Simulation summary

r2SCAN+rVV10 with HSE06 band edges run on Ta(110) on AlF3(01−12) (rhombohedral trifluoride structure) finished: barrier height ΦBn = 3.05 eV
r2SCAN with HSE06 band edges run on HfNi2Si2/AlGaN2(0001) metal-semiconductor junction (remark: this method failed its lab check) finished: barrier height ΦBn = 1.05 eV, barrier height ΦBp = 3.13 eV
r2SCAN+rVV10 with HSE06 band edges run on Co2AlSi2(0001) [P-3m1]/CaO2(001) [I4/mmm] stack (remark: this method failed a lab check: a barrier's change between two metals on one substrate) finished: barrier height ΦBn = 1.49 eV, barrier height ΦBp = 3.62 eV
r2SCAN+rVV10 with HSE06 band edges run on Pt2Si(112) [I4/mmm]/ZnO(11-20) [P6_3mc] stack (remark: this method failed a lab check: a barrier's change between two metals on one substrate) finished: barrier height ΦBn = 0.35 eV, barrier height ΦBp = 2.17 eV